Calculated properties

* low-density non-crystalline InGaZnO4 (mass density 4.75 g/cm³), Zn atom (neighbours O at 1.93, 1.95, 2.01 and 2.03 Å; nearest metal Zn at 2.81 Å; 2.49 Å from the defect) at an O vacancy (charge +1; the missing O was bonded to 2 In and 1 Ga; nearest metals In at 1.6 Å, Ga at 1.9 Å, Zn at 2.5 Å, In at 2.8 Å and Ga at 3.0 Å): r2SCAN (remark: a learned potential made the glass; this form is never the stable one in HSE06) atomic s spin population ρs in the PAW sphere -0.003 electrons, p contribution to the atom's net spin in its projector augmented-wave (PAW) sphere -0.003 electrons, l = 2 spin population in the atom's PAW augmentation sphere 0.013 electrons
* In-Ga-Zn oxide (amorphous, 1:1:4 metal atomic ratio), Zn atom (neighbours O at 1.87, 2.01 and 2.17 Å; H at 1.63 Å; nearest metal Ga at 2.62 Å; 1.37 Å from the defect) at an O vacancy holding one H (charge 0; as H on metal; the missing O was bonded to 2 Ga and 2 Zn; nearest metals Zn at 1.4 Å, Ga at 1.9 Å, Ga at 2.3 Å, Zn at 2.6 Å and Zn at 3.0 Å): HSE06 on r²SCAN geometries (remark: a learned potential made the glass; this form is never the stable one in HSE06) atomic s spin population ρs in the PAW sphere -0.003 electrons, p contribution to the atom's net spin in its projector augmented-wave (PAW) sphere 0.001 electrons, l = 2 spin population in the atom's PAW augmentation sphere 0.018 electrons
* In-Ga-Zn oxide (amorphous, 1:1:2 metal atomic ratio), Ga atom (neighbours O at 1.83, 1.83, 1.85 and 1.89 Å; nearest metal Ga at 2.87 Å; 2.71 Å from the defect) at interstitial H (charge 0; as H on metal; nearest metals Zn at 1.8 Å, Ga at 2.7 Å, Zn at 2.9 Å, In at 2.9 Å and In at 3.2 Å): HSE06 on r²SCAN geometries (remark: a learned potential made the glass; the structure isn't a minimum in HSE06; this form is never the stable one in HSE06) atomic s spin population ρs in the PAW sphere -0.001 electrons, p contribution to the atom's net spin in its projector augmented-wave (PAW) sphere -0.002 electrons, l = 2 spin population in the atom's PAW augmentation sphere -0.001 electrons
* gallium zinc oxide (amorphous, 1 Ga per 1 Zn), Zn atom (neighbours O at 1.92, 1.96 and 1.97 Å; H at 1.68 and 1.78 Å; nearest metal Ga at 3.10 Å; 1.68 Å from the defect) at an O vacancy holding two H (charge +1; as two H on metals; the missing O was bonded to 2 Ga and 1 Zn; nearest metals Ga at 2.0 Å, Zn at 2.0 Å, Ga at 2.4 Å, Zn at 3.1 Å and Ga at 3.2 Å): r2SCAN (remark: a learned potential made the glass; the structure isn't a minimum in HSE06; this form is never the stable one in HSE06) atomic s spin population ρs in the PAW sphere -0.008 electrons, p contribution to the atom's net spin in its projector augmented-wave (PAW) sphere 0.000 electrons, l = 2 spin population in the atom's PAW augmentation sphere 0.052 electrons
* In-Ga-Zn oxide (amorphous, 2:1:3 metal atomic ratio), O atom (neighbours Zn at 1.94 Å (which has 3 O), Zn at 2.02 Å (4 O), Zn at 2.16 Å (5 O), In at 2.24 Å (6 O); 2.77 Å from the defect) at interstitial H (charge 0; as H on metal; nearest metals Zn at 1.7 Å, Zn at 1.7 Å, Zn at 2.6 Å, Zn at 2.8 Å and Zn at 3.1 Å): r2SCAN (remark: a learned potential made the glass; this form is never the stable one in HSE06) atomic s spin population ρs in the PAW sphere 0.002 electrons, p contribution to the atom's net spin in its projector augmented-wave (PAW) sphere 0.113 electrons
* indium zinc oxide (amorphous, 1 In per 2 Zn), In atom (neighbours O at 2.10, 2.10, 2.12, 2.13, 2.37 and 2.52 Å; nearest metal In at 3.05 Å; 4.2 Å from the defect) at an O vacancy (charge +1; the missing O was bonded to 2 In and 2 Zn; nearest metals In at 1.8 Å, Zn at 2.0 Å, In at 2.6 Å, Zn at 3.0 Å and Zn at 3.0 Å): r2SCAN (remark: a learned potential made the glass; this form is never the stable one in HSE06) atomic s spin population ρs in the PAW sphere 0.001 electrons, p contribution to the atom's net spin in its projector augmented-wave (PAW) sphere 0.000 electrons, l = 2 spin population in the atom's PAW augmentation sphere 0.001 electrons
* In-Ga-Zn oxide (amorphous, 3:1:1 metal atomic ratio), O atom (neighbours Zn at 1.98 Å (which has 4 O), In at 2.11 Å (5 O), In at 2.18 Å (6 O), Zn at 2.29 Å (5 O); 2.94 Å from the defect) at an O vacancy (charge +1; the missing O was bonded to 3 In; nearest metals In at 2.0 Å, In at 2.1 Å, In at 2.3 Å, In at 3.3 Å and Ga at 3.6 Å): HSE06 on r²SCAN geometries (remark: a learned potential made the glass; it may ionize in a larger cell; this form is never the stable one in HSE06) atomic s spin population ρs in the PAW sphere 0.008 electrons, p contribution to the atom's net spin in its projector augmented-wave (PAW) sphere 0.039 electrons
* gallium zinc oxide (amorphous, 2 Ga per 1 Zn), Zn atom (neighbours O at 1.92, 1.92 and 2.00 Å; nearest metal Ga at 2.62 Å; 4.79 Å from the defect) at an O vacancy holding one H (charge 0; as H on metal; the missing O was bonded to 2 Ga and 1 Zn; nearest metals Zn at 1.8 Å, Ga at 1.8 Å, Ga at 2.4 Å, Ga at 3.0 Å and Ga at 3.3 Å): LAK on r²SCAN geometries (remark: a learned potential made the glass; this form is never the stable one in HSE06) atomic s spin population ρs in the PAW sphere 0.027 electrons, p contribution to the atom's net spin in its projector augmented-wave (PAW) sphere 0.041 electrons, l = 2 spin population in the atom's PAW augmentation sphere 0.022 electrons
* In-Ga-Zn oxide (amorphous, 1:3:2 metal atomic ratio), Ga atom (neighbours O at 1.89, 1.90 and 1.91 Å; nearest metal Zn at 2.99 Å; 1.64 Å from the defect) with the most spin in its sphere at an O vacancy (charge +1; the missing O was bonded to 1 In, 1 Ga and 2 Zn; nearest metals Ga at 1.6 Å, Zn at 1.9 Å, Zn at 2.3 Å, In at 2.7 Å and Ga at 3.5 Å): r2SCAN (remark: a learned potential made the glass; this form is never the stable one in HSE06) atomic s spin population ρs in the PAW sphere 0.141 electrons, p contribution to the atom's net spin in its projector augmented-wave (PAW) sphere 0.121 electrons, l = 2 spin population in the atom's PAW augmentation sphere 0.004 electrons
* In-Ga-Zn oxide (amorphous, 2:1:1 metal atomic ratio), O atom (neighbours Zn at 1.92 Å (which has 4 O), Zn at 1.95 Å (4 O), In at 2.20 Å (5 O), In at 2.28 Å (5 O); 2.63 Å from the defect) at an O vacancy holding two H (charge +1; as two H on metals; the missing O was bonded to 1 In, 1 Ga and 2 Zn; nearest metals In at 1.8 Å, Zn at 2.2 Å, Zn at 2.2 Å, Ga at 2.3 Å and Zn at 3.5 Å): LAK on r²SCAN geometries (remark: a learned potential made the glass; the structure isn't a minimum in HSE06; this form is never the stable one in HSE06) atomic s spin population ρs in the PAW sphere 0.002 electrons, p contribution to the atom's net spin in its projector augmented-wave (PAW) sphere 0.072 electrons
* In-Ga-Zn oxide (amorphous, 1:3:6 metal atomic ratio), O atom (neighbours Ga at 1.89 Å (which has 4 O), Ga at 1.90 Å (3 O), Zn at 2.22 Å (4 O), Zn at 2.32 Å (5 O); 2.78 Å from the defect) at an O vacancy (charge +1; the missing O was bonded to 2 Ga and 1 Zn; nearest metals Ga at 1.8 Å, Zn at 2.2 Å, Ga at 2.3 Å, Zn at 3.1 Å and Ga at 3.1 Å): r2SCAN (remark: a learned potential made the glass; it may ionize in a larger cell; this form is never the stable one in HSE06) atomic s spin population ρs in the PAW sphere 0.009 electrons, p contribution to the atom's net spin in its projector augmented-wave (PAW) sphere 0.063 electrons
* gallium zinc oxide (amorphous, 1 Ga per 2 Zn), Zn atom (neighbours O at 1.91, 1.93, 2.05 and 2.08 Å; nearest metal Zn at 2.92 Å; 4.96 Å from the defect) at an O vacancy holding one H (charge 0; as H on metal; the missing O was bonded to 2 Ga and 2 Zn; nearest metals Ga at 1.8 Å, Zn at 2.6 Å, Zn at 2.8 Å, Zn at 3.3 Å and Ga at 3.4 Å): HSE06 on r²SCAN geometries (remark: a learned potential made the glass; this form is never the stable one in HSE06) atomic s spin population ρs in the PAW sphere -0.002 electrons, p contribution to the atom's net spin in its projector augmented-wave (PAW) sphere -0.002 electrons, l = 2 spin population in the atom's PAW augmentation sphere 0.002 electrons
* indium gallium oxide (amorphous, 1 In per 1 Ga), In atom (neighbours O at 2.12, 2.13, 2.14, 2.15 and 2.31 Å; nearest metal In at 3.43 Å; 4.74 Å from the defect) at an O vacancy (charge +1; the missing O was bonded to 1 In and 2 Ga; nearest metals In at 1.5 Å, Ga at 1.8 Å, Ga at 3.5 Å, Ga at 3.5 Å and In at 3.5 Å): HSE06 on r²SCAN geometries (remark: a learned potential made the glass; this form is never the stable one in HSE06) atomic s spin population ρs in the PAW sphere 0.002 electrons, p contribution to the atom's net spin in its projector augmented-wave (PAW) sphere 0.001 electrons, l = 2 spin population in the atom's PAW augmentation sphere 0.001 electrons
* gallium zinc oxide (amorphous, 5 Ga per 1 Zn), Ga atom (neighbours O at 1.79, 1.79 and 1.83 Å; nearest metal Ga at 2.73 Å; 1.98 Å from the defect) at an O vacancy holding one H (charge 0; as H on metal; the missing O was bonded to 2 Ga and 1 Zn; nearest metals Ga at 1.8 Å, Ga at 2.0 Å, Zn at 2.4 Å, Ga at 3.1 Å and Ga at 3.1 Å): r2SCAN (remark: a learned potential made the glass; this form is never the stable one in HSE06) atomic s spin population ρs in the PAW sphere 0.029 electrons, p contribution to the atom's net spin in its projector augmented-wave (PAW) sphere 0.076 electrons, l = 2 spin population in the atom's PAW augmentation sphere 0.020 electrons
* amorphous In-Zn oxide (In:Zn = 5:1), In atom (neighbours O at 2.03, 2.08, 2.13, 2.19 and 2.29 Å; nearest metal In at 3.03 Å; 4.98 Å from the defect) at an O vacancy holding one H (charge 0; as H on metal; the missing O was bonded to 3 In and 1 Zn; nearest metals Zn at 2.1 Å, In at 2.1 Å, In at 2.2 Å, In at 2.4 Å and In at 3.4 Å): LAK on r²SCAN geometries (remark: a learned potential made the glass; it may ionize in a larger cell; this form is never the stable one in HSE06) atomic s spin population ρs in the PAW sphere 0.000 electrons, p contribution to the atom's net spin in its projector augmented-wave (PAW) sphere 0.000 electrons, l = 2 spin population in the atom's PAW augmentation sphere 0.003 electrons
* In-Ga-Zn oxide (amorphous, 3:2:1 metal atomic ratio), Ga atom (neighbours O at 1.80, 1.85 and 1.88 Å; nearest metal Ga at 2.73 Å; 1.9 Å from the defect) at an O vacancy (charge +1; the missing O was bonded to 2 In and 2 Ga; nearest metals Ga at 1.8 Å, Ga at 1.9 Å, In at 2.2 Å, In at 2.4 Å and Ga at 3.5 Å): HSE06 on r²SCAN geometries (remark: a learned potential made the glass; this form is never the stable one in HSE06) atomic s spin population ρs in the PAW sphere 0.027 electrons, p contribution to the atom's net spin in its projector augmented-wave (PAW) sphere 0.064 electrons, l = 2 spin population in the atom's PAW augmentation sphere 0.024 electrons
* amorphous Ga-Zn oxide (Ga:Zn = 1:5), O atom (neighbours Ga at 1.84 Å (which has 3 O), Ga at 1.93 Å (5 O), Zn at 2.10 Å (4 O), Zn at 2.17 Å (4 O); 2.33 Å from the defect) at an O vacancy (charge +1; the missing O was bonded to 1 Ga and 3 Zn; nearest metals Ga at 1.7 Å, Zn at 1.9 Å, Zn at 2.5 Å, Zn at 2.7 Å and Ga at 3.2 Å): HSE06 on r²SCAN geometries (remark: a learned potential made the glass; this form is never the stable one in HSE06) atomic s spin population ρs in the PAW sphere 0.007 electrons, p contribution to the atom's net spin in its projector augmented-wave (PAW) sphere 0.065 electrons
* In-Ga-Zn oxide (amorphous, 10:1:1 metal atomic ratio), O atom (neighbours Ga at 1.86 Å (which has 4 O), In at 2.08 Å (3 O), In at 2.10 Å (4 O); 3.23 Å from the defect) at an O vacancy holding one H (charge 0; as H on metal; the missing O was bonded to 3 In; nearest metals In at 2.1 Å, In at 2.1 Å, In at 3.1 Å, In at 3.7 Å and Ga at 3.7 Å): r2SCAN (remark: a learned potential made the glass; it may ionize in a larger cell; this form is never the stable one in HSE06) atomic s spin population ρs in the PAW sphere 0.008 electrons, p contribution to the atom's net spin in its projector augmented-wave (PAW) sphere 0.032 electrons
* indium zinc oxide (amorphous, 1 In per 5 Zn), Zn atom (neighbours O at 1.89, 1.94 and 1.97 Å; nearest metal Zn at 3.00 Å; 2.28 Å from the defect) at an O vacancy (charge +1; the missing O was bonded to 1 In and 3 Zn; nearest metals Zn at 2.0 Å, In at 2.0 Å, Zn at 2.3 Å, Zn at 2.4 Å and Zn at 3.6 Å): HSE06 on r²SCAN geometries (remark: a learned potential made the glass; this form is never the stable one in HSE06) atomic s spin population ρs in the PAW sphere 0.006 electrons, p contribution to the atom's net spin in its projector augmented-wave (PAW) sphere 0.010 electrons, l = 2 spin population in the atom's PAW augmentation sphere 0.005 electrons
* indium gallium oxide (amorphous, 2 In per 1 Ga), Ga atom (neighbours O at 1.81, 1.86 and 1.87 Å; nearest metal Ga at 3.12 Å; 1.83 Å from the defect) with the most spin in its sphere at an O vacancy (charge +1; the missing O was bonded to 2 In and 1 Ga; nearest metals Ga at 1.8 Å, In at 2.2 Å, In at 2.6 Å, In at 3.2 Å and In at 3.4 Å): r2SCAN (remark: a learned potential made the glass; it may ionize in a larger cell; this form is never the stable one in HSE06) atomic s spin population ρs in the PAW sphere 0.069 electrons, p contribution to the atom's net spin in its projector augmented-wave (PAW) sphere 0.082 electrons, l = 2 spin population in the atom's PAW augmentation sphere 0.012 electrons
* Ga2O3 in the amorphous state, O atom (neighbours Ga at 1.83 Å (which has 4 O), Ga at 1.93 Å (5 O), Ga at 1.96 Å (4 O); 1.99 Å from the defect) at an O vacancy (charge +1; the missing O was bonded to 3 Ga; nearest metals Ga at 1.6 Å, Ga at 1.9 Å, Ga at 2.3 Å, Ga at 3.0 Å and Ga at 3.7 Å): LAK on r²SCAN geometries (remark: a learned potential made the glass; this form is never the stable one in HSE06) atomic s spin population ρs in the PAW sphere 0.008 electrons, p contribution to the atom's net spin in its projector augmented-wave (PAW) sphere 0.054 electrons
* In-Ga-Zn oxide (amorphous, 5:1:6 metal atomic ratio), Zn atom (neighbours O at 1.98, 2.00, 2.02 and 2.07 Å; nearest metal Zn at 2.71 Å; 1.96 Å from the defect) at an O vacancy (charge +1; the missing O was bonded to 1 In, 1 Ga and 2 Zn; nearest metals Ga at 1.9 Å, In at 2.0 Å, Zn at 2.0 Å, Zn at 2.8 Å and Zn at 2.9 Å): HSE06 on r²SCAN geometries (remark: a learned potential made the glass; it may ionize in a larger cell; this form is never the stable one in HSE06) atomic s spin population ρs in the PAW sphere 0.008 electrons, p contribution to the atom's net spin in its projector augmented-wave (PAW) sphere 0.010 electrons, l = 2 spin population in the atom's PAW augmentation sphere 0.009 electrons
* In-Ga-Zn oxide (amorphous, 1:2:1 metal atomic ratio), Ga atom (neighbours O at 1.83, 1.83, 1.88 and 1.89 Å; nearest metal In at 2.99 Å; 4.7 Å from the defect) at an O vacancy (charge +1; the missing O was bonded to 1 In and 2 Ga; nearest metals Ga at 1.7 Å, In at 2.7 Å, Ga at 2.9 Å, Ga at 3.0 Å and Zn at 3.1 Å): r2SCAN (remark: a learned potential made the glass; this form is never the stable one in HSE06) atomic s spin population ρs in the PAW sphere 0.003 electrons, p contribution to the atom's net spin in its projector augmented-wave (PAW) sphere 0.003 electrons, l = 2 spin population in the atom's PAW augmentation sphere 0.001 electrons
* In-Ga-Zn oxide (amorphous, 1:4:1 metal atomic ratio), In atom (neighbours O at 2.13, 2.29, 2.31 and 2.32 Å; nearest metal Ga at 3.14 Å; 1.23 Å from the defect) with the most spin in its sphere at an O vacancy (charge +1; the missing O was bonded to 1 In and 2 Ga; nearest metals In at 1.2 Å, Ga at 2.6 Å, Ga at 3.1 Å, Ga at 3.3 Å and Zn at 3.4 Å): HSE06 on r²SCAN geometries (remark: a learned potential made the glass; this form is never the stable one in HSE06) atomic s spin population ρs in the PAW sphere 0.300 electrons, p contribution to the atom's net spin in its projector augmented-wave (PAW) sphere 0.079 electrons, l = 2 spin population in the atom's PAW augmentation sphere -0.001 electrons